Simulation summary

- amorphous Al2O3 bearing 7.2 OH groups per square nanometer, C atom (in CH2O; bonded to 2 H and O, and to O of the surface) of reacted HCHO (turned into CH3O2 (with OH from the slab, on Al)), adsorbate coverage of 0.90 per nm²: r2SCAN+rVV10 (remark: one small patch, and a learned potential made the glass; the surface is metastable, as it has a lower form; other products may be lower) C-H bond distance 1.10 Å, C-O bond distance 1.37 Å, d(C–O_surf) 1.45 Å, vertical distance above the highest heavy atom of the adsorbate-free surface 0.0 Å
- α-cristobalite SiO2(101) with 4.9 Q³ silanols/nm², C atom (in a molecule with no bond to the surface; bonded to H, N and C; one of 2 alike) of intact adsorbed pyridine, adsorbate coverage of 0.61 per nm²: r2SCAN+rVV10 C-H bond distance 1.08 Å, C-N bond distance 1.34 Å, C-C bond distance 1.39 Å, vertical distance above the highest heavy atom of the adsorbate-free surface 1.3 Å
- surface-hydroxylated m-HfO2(-111) (2.3 OH_t and 2.3 OH_br per nm²), C atom (in C11H13Hf; bonded to H, 2 C and Hf; one of 10 alike) of the adsorbed product of the step O-H* + HfCp2Me2 → O-Hf(C5H5)2Me* + CH4, adsorbate coverage of 0.76 per nm²: r2SCAN+rVV10 (remark: the product may have lower forms) C-H bond distance 1.08 Å, C-C bond distance 1.41 Å, C-Hf bond distance 2.55 Å, vertical distance above the highest heavy atom of the adsorbate-free surface 2.6 Å
- Ru(0001) with a quarter monolayer of atomic oxygen adsorbed at hcp hollows in a (2×2) arrangement, C atom (in C9H9O3Ru; bonded to 2 H, C and Ru; C-C 1.43 Å, C-Ru 2.23 Å) of the adsorbed product of the step Ru(dmbd)(CO)3 → C9H9O3Ru* + H* (Ru(dmbd)(CO)3 dissociates at a C-H bond of one of the diene's methyls; dmbd = 2,3-dimethylbutadiene), adsorbate coverage of 0.99 per nm²: r2SCAN+rVV10 (remark: the product may have lower forms) C-H bond distance 1.08 Å, vertical distance above the highest heavy atom of the adsorbate-free surface 2.4 Å
- clean Si(100)-p(2×2) surface with asymmetric dimers, C atom (bonded to 3 H and C; one of 4 alike) of intact adsorbed Si(OEt)4, adsorbate coverage of 0.85 per nm²: r2SCAN+rVV10 (remark: at best metastable, as a reacted form is lower) C-H bond distance 1.09 Å, C-C bond distance 1.51 Å, vertical distance above the highest heavy atom of the adsorbate-free surface 2.3 Å